Crystal	Space group	Functional	Resistivity times mean free path along worst axis [×10⁻¹⁶ Ω m²]
calcium yttrium copper germanide Ca₂YCu₄Ge₄	No. 71	r2SCAN meta-GGA	25.0
Ag-Au-Zn compound Ag₂Au₃Zn₆	No. 65	r2SCAN meta-GGA	12.5
Pd-Ag compound PdAg₃	No. 139	r2SCAN meta-GGA	11.0
lanthanum nickel germanide LaNi₃Ge₂	No. 194	r2SCAN meta-GGA	17.4
Sr-Ag-In compound Sr₃AgIn	No. 63	r2SCAN meta-GGA	31.4
La5RhAu2	Pbam	r2SCAN meta-GGA	32.9
nickel manganese sulfide NiMnS₄	No. 74	r2SCAN meta-GGA	262
Ca3Pt7Cu2	R-3m	r2SCAN meta-GGA	25.2